orthorhombic BaCuErSe$_3$ (Cmcm, no. 63) was studied in r²SCAN, where its large-polaron binding energy for holes equals 34 meV and its binding energy E$_b$ of the Frohlich electron polaron equals 33 meV.

orthorhombic FeSi$_2$ (iron disilicide) (Cmce, no. 64) was studied in r²SCAN, where its large-polaron binding energy for holes equals 10 meV and its binding energy E$_b$ of the Frohlich electron polaron equals 47 meV.

rhombohedral ordered Mg$_{0.5}$Cd$_{0.5}$Se (R3m, no. 160) was studied in r²SCAN, where its large-polaron binding energy for holes equals 40 meV and its binding energy E$_b$ of the Frohlich electron polaron equals 18 meV.

orthorhombic Ag$_2$GeS$_3$ (Cmc2$_1$, no. 36) was studied in r²SCAN, where its large-polaron binding energy for holes equals 27 meV and its binding energy E$_b$ of the Frohlich electron polaron equals 12 meV.

Within r²SCAN, cubic ordered Cd$_{0.125}$Zn$_{0.875}$Se (F$\bar{4}$3m, no. 216) is found to have a large-polaron binding energy for holes of 28 meV and a binding energy E$_b$ of the Frohlich electron polaron of 11 meV.

trigonal Ba$_5$O$_{15}$Ta$_4$ (P$\bar{3}$m1, no. 164) was studied in r²SCAN, where its large-polaron binding energy for holes equals 298 meV and its binding energy E$_b$ of the Frohlich electron polaron equals 213 meV.

tetragonal Ca$_2$N$_2$Zn (I4/mmm, no. 139) was studied in r²SCAN, where its large-polaron binding energy for holes equals 97 meV and its binding energy E$_b$ of the Frohlich electron polaron equals 121 meV.

Within r²SCAN, monoclinic double perovskite strontium yttrium niobate is found to have a large-polaron binding energy for holes of 616 meV and a binding energy E$_b$ of the Frohlich electron polaron of 199 meV.